Ta5W17GeAs in I4mm; r2SCAN; cell volume per atom: 17 A^3/atom
GeAs2O7 in C2; r²SCAN+rVV10; cell volume per atom: 11 A^3/atom
Cu2GeO3 in P63/m; r2SCAN; cell volume per atom: 14 A^3/atom
Hf3Ge2 in Cmmm; r2SCAN; cell volume per atom: 19 A^3/atom
Mg11Al2O2(NH)2(CN2)9Cl2 in P-3m1; r²SCAN+rVV10; cell volume per atom: 11 A^3/atom
Rb12Na5MoBi5Cl in Amm2; r²SCAN+rVV10; cell volume per atom: 43 A^3/atom
Ru3Pt in R-3m; r2SCAN; cell volume per atom: 14 A^3/atom
Zr6AuSn2 in P-62m; PBEsol; cell volume per atom: 22 A^3/atom